Calculated properties

Q: What does r²SCAN give for interstitial Be (Be_{i}) diffusion in MoN (Pnma) (axes b < c < a)?
A: The net Bader charge of the Be atom in the transition state is 1.31 e, the m_Be at the TS is 0 μB, the saddle-point relaxation volume is 12.9 Å^3 and the minimum Be-N distance at the transition state is 1.43 Å.